DFT results

Ti5Ge3/AlGaN2(0001) metal-semiconductor junction
functional: r2SCAN meta-GGA
interfacial energy: 0.07 J m⁻²

β-Al0.75Ga1.25O3/β-Al1.25In0.5Ga0.25O3 on β-Ga2O3(010)
functional: a dielectric-dependent hybrid with spin–orbit coupling
remark: this method failed a lab check: barrier for holes
valence band offset ΔEv (positive if lower in β-Al1.25In0.5Ga0.25O3): 0.165 eV

amorphous SiO2 on 3C-SiC(001), slab 1 of 3
functional: r2SCAN+rVV10
remark: not checked against measurements
film ε∞,zz (z along the surface normal): 2.12

ZrOS(110) (P2_13)/CaCN2(11-20) (R-3m) stack
functional: r2SCAN+rVV10
interface separation energy: 1.19 J m⁻²
shortest interatomic distance across the interface: 2.20 Å
interface dipole (ID): 1.62 eV